Computed values

- radium dysprosium niobium oxide (Ra2DyNbO6) in Fm-3m: DFT-HSE06 (remark: 4f levels left out) theoretical bandgap energy 4.47 eV
- Ba2TeO5 in C2/c: DFT-HSE06 theoretical bandgap energy 4.42 eV
- CuBS2 in I-42d, temperature: 300: DFT-HSE06 κ_L,c (300 K, BTE, HSE06) 12.04 W/mK
- strontium phosphide (SrP8) in P-1: G0W0@r²SCAN fast impact-ionisation onset E_onset (electrons, G0W0) 4.52 eV, one-shot GW band gap adopted for the impact-ionization rate calculation 1.46 eV, onset energy of fast impact ionization for holes (G0W0) 4.3 eV, G_0W_0 lifetime τ_e at E − E_CBM = 15 eV 0.44 fs
- La3SbN2 in Pmmn: r²SCAN+rVV10 D_calc 6.47 g/cm³, energy above the convex hull of competing phases 18 meV per atom, cohesive energy 5.76 eV atom⁻¹
- BaCu2Ga in R-3m: DFT-r2SCAN net magnetization 0.00 μB/atom
- ordered AlTe0.75S0.25 in P63mc: r²SCAN+rVV10 bulk modulus 28 GPa
- ordered MgSe0.8S0.2 in Immm: AMSET without the carriers' screening of phonons (r²SCAN's bands fitted to HSE06's, with spin-orbit coupling) Fröhlich scattering fraction for electrons in the impurity-free crystal at 900 K 99 %, best-to-worst-axis S²σ ratio at 900 K from AMSET, at the electron concentration that maximizes the best-axis S²σ 1.5, maximum n-type power factor along the best axis at 900 K (AMSET) 9.7 μW/(cm K²), electrical conductivity σ calculated with AMSET for 10¹⁹ cm⁻³ electron doping at 900 K 22 S/cm, AMSET carrier mobility at an n-type doping level of 10¹⁹ cm⁻³ and T = 900 K 14 cm2/V·s
- indium gallium telluride (InGa2Te3) in C2/m: DFT-HSE06 theoretical minimum vertical gap between the valence and conduction bands 1.89 eV, bandgap calculated with spin–orbit coupling (SOC) 1.77 eV, D_calc 4.99 g/cm³, energy above the convex hull of competing phases 17 meV per atom
- Sn4Se4Br in I4/m, element: Sn: r²SCAN+rVV10, calibrated ¹¹⁹Sn isomer shift 3.43 mm/s
- lanthanum nickel chloride (LaNiCl) in P-3m1: r²SCAN+rVV10 V/N 24.7 Å3/atom
- strontium cadmium oxide (SrCd3O4) in Imm2: DFT-r2SCAN lattice thermal conductivity along the most conductive direction at 300 K (BTE, r2SCAN) 8.39 W/mK
- rubidium terbium oxide (Rb5TbO4) in Pmmn: r²SCAN+rVV10 V/N 24.7 Å3/atom
- La2CCl in R-3m: DFT-r2SCAN mean interband contribution to Im ε between 800 and 2500 nm 4.6, mean absorption cross section per unit volume of a small sphere in water at wavelengths from 700 to 1350 nm 15.1 μm² per μm³, mean absorption cross section per unit volume of a small sphere in water at wavelengths from 400 to 700 nm 11.5 μm² per μm³
- intermetallic DyMgAl in P-62m: DFT-r2SCAN D_calc 5.03 g/cm³, energy above the convex hull of competing phases -7 meV per atom, total DOS at the Fermi energy 0.16 per eV per atom
- europium yttrium oxide (EuY2O4) in Fd-3m: DFT-r2SCAN D_calc 5.67 g/cm³, energy above the convex hull of competing phases 25 meV per atom, cohesive energy 6.72 eV atom⁻¹
- lanthanum indium gallium oxide (La3In2Ga3O12) in Ia-3d: DFT-HSE06 net magnetization 0.00 μB/atom
- magnesium cobalt boride (Mg2Co5B4) in Fmmm: DFT-r2SCAN E_form -0.19 eV atom⁻¹
- Fe3Al in Fm-3m, j: 0.3, double counting: fixed, bands: r2scan, kelvin: 300: r²SCAN+DMFT at 300 K with J = 0.3 eV and a fixed double counting relative resistivity variation (assumed scattering rate 1/τ → 0.1/τ) 43 %, DMFT power factor in the paramagnetic state at 300 K 0.0 μW/(cm K²), paramagnetic DMFT electronic thermal conductivity at 300 K 7.0 W/mK
- niobium carbide (Nb3C2) in P-3m1: r²SCAN+rVV10 current spin polarization P (majority minus minority) 0.00 %, root-mean-square band velocity at E_F 4.17 10⁵ m/s, lowest intraband plasma frequency over all polarization directions 3.20 eV, ρλ product 12.3 10⁻¹⁶ Ω m², (ρλ)_min (best transport axis) 10.4 10⁻¹⁶ Ω m², resistivity times electron mean free path along the axis where the product is largest 19.1 10⁻¹⁶ Ω m²
- SnTe5 in P2/m, (001) surface: DFT-r2SCAN γ_surf 0.09 J/m²
- calcium-ferrite-type CaGa2O4 in Pnma: DFT-r2SCAN D_calc 5.63 g/cm³, energy above the convex hull of competing phases 8 meV per atom, cohesive energy 5.18 eV atom⁻¹
- Pb4BiFeTi4O15 in Cmm2: r²SCAN+U V/N 13.4 Å3/atom
- lutetium gallium oxide (Lu3GaO6) in R-3: DFT-r2SCAN lattice thermal conductivity along the most conductive direction at 300 K (BTE, r2SCAN) 11.49 W/mK
- ordered InAs0.25P0.75 in Amm2: G0W0@r²SCAN (with r²SCAN's spin-orbit coupling added) minimum vertical band gap from one-shot GW with spin-orbit coupling 1.00 eV, theoretical G₀W₀+SOC gap difference E_g(direct) − E_g(fundamental) 0.00 eV
- ordered Ga0.2Al0.8Sb in I-4, temperature: 300: r²SCAN+rVV10 κ_L,c(300 K) from DFT (r2SCAN) + phonon BTE 38.66 W/mK
- intermetallic Fe3Ni13 in P4/mmm: DFT-r2SCAN net magnetization 1.16 μB/atom
- Hf2GaC in P63/mmc: DFT-r2SCAN r2SCAN resistivity of a square wire of width 8 nm at 300 K 24.9 micro-ohm cm
- lanthanum nickel germanide (La3Ni2Ge2) in Pbcm: DFT-PBEsol shear modulus of elasticity 30 GPa, Young's modulus E 81 GPa
- CuZn2InSe4 in I-42m: Boltzmann equation in r²SCAN relative coherence contribution to the lattice thermal conductivity at 300 K (BTE, r2SCAN) 2.00 %, highest-to-lowest directional ratio of lattice thermal conductivity κ_l at 300 K obtained by solving the BTE with r2SCAN force constants 1.00, worst-direction phonon thermal conductivity k_ph at 300 K (Boltzmann transport, r2SCAN) 8.27 W/mK, average relative linewidth ⟨Γ/ω⟩ at 300 K from the r2SCAN phonon Boltzmann equation 1.80 %, average κ_L (r2SCAN, 300 K) 8.3 W/mK
- barium bismuth oxide (Ba10Bi4O3) in I4/mmm: DFT-r2SCAN V/N 34.5 Å3/atom
- B1 strontium monoxide: PBEsol, on the structure from r²SCANh electronic part of the relative permittivity from the PBEsol functional 3.86 [observed: electronic permittivity 3.31 (NaCl type)]